First-principles data

Compound  Case  Functional  Minimum bond length from adsorbed-species carbon to surface iridium [Å]  Minimum bond length from adsorbed-species oxygen to surface iridium [Å]  max. C-C bond length (adsorbate) [Å]  Maximum Ir–O bond distance in the adsorbate [Å]  Maximum C–O bond distance in the adsorbate [Å]
Ir(acac)3 adsorbed on Ir(111) precovered with 3.1 C2H5 per nm²  1.61 nm² cell, acac: acetylacetonate  rev-vdW-DF2  2.14  2.15  1.52  2.08  1.44